Computed values

compound & symmetry & method & remark & ΔE$_{mix}$ vs. P$\bar{3}$m1 SrLaPd$_2$As$_2$ and P$\bar{3}$m1 CaLaPd$_2$As$_2$ [meV atom⁻¹] \\
\hline
SrCaLa$_2$Pd$_4$As$_4$ & C2/m, monoclinic & r2SCAN+SOC & doubtful: it includes the strain energy of another functional's geometry & 5.050 \\